## K2NaAlAs2 in Ibam, (010) surface
r²SCAN+rVV10 results
ionization potential: 2.10 eV

## monoclinic Ce$_8$BiTh$_3$O$_{24}$ in P2/m, monoclinic
r²SCAN results
modulus of elasticity in shear: 71 GPa
Young's modulus E: 190 GPa

## Ta2Nb2Si2C3 in P63/mmc
r²SCAN results
⟨γ⟩_Wulff: 1.49 J/m2
area fraction of the dominant facet family in the Wulff shape: 64 %
Wulff shape flatness: 1.04
Wulff shape elongation: 1
sphericity of the Wulff shape: 0.84
5 nm particle formation energy: -0.331 eV atom⁻¹

## orthorhombic LuNi in Cmcm, orthorhombic
r²SCAN results
volume per atom: 18.5 Å^3/atom

## triclinic Pt$_3$Sn$_4$Se$_4$(010) in P1, triclinic
r²SCAN+rVV10 results
ionization potential: 4.79 eV

## cuspidine-type La$_4$Ga$_2$O$_9$
r²SCAN results
heat of formation: -3.22 eV atom⁻¹

## rhombohedral Mg$_9$Zn$_3$GeSe$_{13}$ in R3, rhombohedral
r²SCAN results
incompressibility: 51 GPa

## (AsF5)15(COF4) in Cm
rev-vdW-DF2 results
magnetization M: 0.00 μ_B/atom

## LiSbO2 in C2/c
r²SCAN results
volume per atom: 16.1 Å^3/atom

## MgGa2SnN4 in I-42m, interstitial Na
a hydrogen-like model (on r²SCAN's band mass) results
remark: a hydrogen-like estimate
donor energy level below the bottom of the conduction band: 0.02 eV
distance of the deepest charge transition level from the closer band edge: 0.02 eV

## Ru2O5 in C2/c
r²SCAN results
volume per atom: 10.6 Å^3/atom

## triclinic La$_8$PdTa$_6$MoO$_{32}$(01$\bar{1}$) in P1, triclinic
r²SCAN results
surface energy per unit area: 1.24 J/m2

## monoclinic SbTe$_2$ in C2/m, monoclinic
r²SCAN+D4 results
volume per atom: 33.6 Å^3/atom

## triclinic ordered Cd$_{1.5}$Zn$_{3.5}$Cl$_8$ in P$\bar{1}$, triclinic
r²SCAN+rVV10 results
volume per atom: 24.2 Å^3/atom

## monoclinic AgRh$_2$Te$_4$ in C2/m, monoclinic
r²SCAN+rVV10 results
modulus of elasticity in shear: 20 GPa
Young's modulus E: 54 GPa

## monoclinic Rb$_5$Mn$_2$O$_8$(O$_2$)$_2$ in C2/m, monoclinic
r²SCAN results
volume per atom: 18.3 Å^3/atom

## cubic NiZnAs(210) in F$\bar{4}$3m, cubic, spin-unpolarized
r²SCAN results
surface energy per unit area: 1.02 J/m2

## hexagonal LuYO$_3$ in P6$_3$/mmc, hexagonal
r²SCAN+rVV10 results
modulus of elasticity in shear: 67 GPa
Young's modulus E: 177 GPa

## cubic V$_7$Te in Im$\bar{3}$m, cubic
r²SCAN results
volume per atom: 14.1 Å^3/atom

## orthorhombic ordered ZnSn$_{0.5}$Ge$_{0.5}$N$_2$ in Pmn2$_1$, orthorhombic
HSE06 results
theoretical minimum direct band gap: 1.94 eV
theoretical band gap with SOC: 1.94 eV

## triclinic Cs$_8$LiZn$_{10}$AsS$_{16}$ in P1, triclinic
r²SCAN results
magnetization M: 0.00 μ_B/atom

## monoclinic (CO$_2$)(TeF$_6$)$_2$ in C2/m, monoclinic
r²SCAN+rVV10 results
heat of formation: -2.10 eV atom⁻¹

## trigonal TlIn$_7$N$_8$ in P3m1, trigonal
HSE06 results
theoretical band gap with SOC: 0.42 eV

## rhombohedral GaF$_3$
r²SCAN+rVV10 results
magnetization M: 0.00 μ_B/atom